DFT results

CsTlMnCl6 (cesium thallium manganese chloride) (No. 216); HSEsol; largest atomic magnetic moment 4.41 μ_B; net magnetization 0.00 T; ferromagnetic stabilization energy relative to the lowest competing magnetic order -37 meV per magnetic atom
ordered FeGa1.5Al2.5 (No. 57); r²SCAN; largest atomic magnetic moment 1.29 μ_B; net magnetization 0.00 T; modulus of the electron spin polarization P(EF) 0.00 %; ferromagnetic stabilization energy relative to the lowest competing magnetic order -39 meV per magnetic atom
CuCoInO4 (copper cobalt indium oxide) (No. 2); r²SCAN+U; largest atomic magnetic moment 2.47 μ_B
Co3TeO5 (No. 152); r²SCAN+U+rVV10 (remark: the magnetic order is undecided); largest atomic magnetic moment 2.56 μ_B; net magnetization 0.11 T; ferromagnetic stabilization energy relative to the lowest competing magnetic order -32 meV per magnetic atom
Mn3Si8B48 (Pm); r²SCAN (remark: the magnetic order is undecided); largest atomic magnetic moment 3.90 μ_B; net magnetization 0.10 T; modulus of the electron spin polarization P(EF) 26 %; ferromagnetic stabilization energy relative to the lowest competing magnetic order -10 meV per magnetic atom
MnAlZrO5 (manganese aluminum zirconium oxide) (No. 14); r²SCAN+U; largest atomic magnetic moment 3.21 μ_B; net magnetization 0.00 T; ferromagnetic stabilization energy relative to the lowest competing magnetic order -25 meV per magnetic atom
Cu6FeSbO8 (No. 12); r²SCAN+U; largest atomic magnetic moment 4.00 μ_B; net magnetization 0.00 T; ferromagnetic stabilization energy relative to the lowest competing magnetic order -5 meV per magnetic atom
FeOCl (No. 29); r²SCAN+U+rVV10; largest atomic magnetic moment 3.73 μ_B; net magnetization 0.00 T; ferromagnetic stabilization energy relative to the lowest competing magnetic order -198.2 meV per magnetic atom
CaTm3Mn4C4 (calcium thulium manganese carbide) (No. 115); r²SCAN (remark: 4f moments left out); largest atomic magnetic moment 2.90 μ_B; net magnetization 0.00 T; modulus of the electron spin polarization P(EF) 0.00 %; ferromagnetic stabilization energy relative to the lowest competing magnetic order -189 meV per magnetic atom
Cu5O4F (No. 1); r²SCAN; largest atomic magnetic moment 0.62 μ_B; net magnetization 0.00 T; ferromagnetic stabilization energy relative to the lowest competing magnetic order -44 meV per magnetic atom
Y4B3 (yttrium boride) (No. 162); r²SCAN (remark: the magnetic order is undecided); largest atomic magnetic moment 0.35 μ_B; net magnetization 0.02 T; modulus of the electron spin polarization P(EF) 8 %
intermetallic CoInSn2 (No. 63); r²SCAN; largest atomic magnetic moment 0.89 μ_B; net magnetization 0.00 T; modulus of the electron spin polarization P(EF) 0.00 %; ferromagnetic stabilization energy relative to the lowest competing magnetic order -20 meV per magnetic atom
Mn3GaN (Pm-3m); r²SCAN; largest atomic magnetic moment 3.15 μ_B; net magnetization 0.64 T; modulus of the electron spin polarization P(EF) 14 %; ferromagnetic stabilization energy relative to the lowest competing magnetic order -108 meV per magnetic atom [experiment: ordered moment 2.34 μB (cubic, for Mn, 4.2 K)]
CoGaSb2 (cobalt gallium antimonide) (No. 8); r²SCAN+rVV10; largest atomic magnetic moment 1.11 μ_B; net magnetization 0.00 T; modulus of the electron spin polarization P(EF) 0.00 %; ferromagnetic stabilization energy relative to the lowest competing magnetic order -9 meV per magnetic atom
Ba3Tc2O7 (barium technetium oxide) (No. 139); r²SCAN; largest atomic magnetic moment 1.52 μ_B; net magnetization 0.00 T; ferromagnetic stabilization energy relative to the lowest competing magnetic order -333 meV per magnetic atom
intermetallic Ni13Pt2 (No. 2); r²SCAN; largest atomic magnetic moment 0.92 μ_B; net magnetization 0.70 T; modulus of the electron spin polarization P(EF) 69 %; ferromagnetic stabilization energy relative to the lowest competing magnetic order 126 meV per magnetic atom
Ni2Sc2O5 (nickel scandium oxide) (No. 2); r²SCAN+U; largest atomic magnetic moment 1.68 μ_B; net magnetization 0.00 T; ferromagnetic stabilization energy relative to the lowest competing magnetic order -64 meV per magnetic atom
K4CaCr3F12 (potassium calcium chromium fluoride) (No. 148); r²SCAN+rVV10; largest atomic magnetic moment 3.09 μ_B; net magnetization 0.47 T; ferromagnetic stabilization energy relative to the lowest competing magnetic order 5 meV per magnetic atom
YFe10Ge2 (yttrium iron germanide) (No. 71); r²SCAN; largest atomic magnetic moment 2.91 μ_B; net magnetization 1.67 T; modulus of the electron spin polarization P(EF) 38 %; ferromagnetic stabilization energy relative to the lowest competing magnetic order 184 meV per magnetic atom
intermetallic Sr2HfZn (No. 63); r²SCAN (remark: the magnetic order is undecided); largest atomic magnetic moment 0.08 μ_B; net magnetization 0.02 T; modulus of the electron spin polarization P(EF) 10 %
AgMnSbO4F2 (No. 14); r²SCAN+U+rVV10; largest atomic magnetic moment 2.62 μ_B; net magnetization 0.00 T; ferromagnetic stabilization energy relative to the lowest competing magnetic order -4 meV per magnetic atom
SrMnGeO5 (No. 12); r²SCAN+U; largest atomic magnetic moment 2.54 μ_B; net magnetization 0.00 T; ferromagnetic stabilization energy relative to the lowest competing magnetic order -4 meV per magnetic atom
MnFe5B3 (manganese iron boride) (No. 127); r²SCAN; largest atomic magnetic moment 2.83 μ_B; net magnetization 2.01 T; modulus of the electron spin polarization P(EF) 38 %; ferromagnetic stabilization energy relative to the lowest competing magnetic order 15 meV per magnetic atom
ZnMn2SiS5 (No. 5); r²SCAN+rVV10; largest atomic magnetic moment 4.11 μ_B; net magnetization 0.00 T; ferromagnetic stabilization energy relative to the lowest competing magnetic order -123 meV per magnetic atom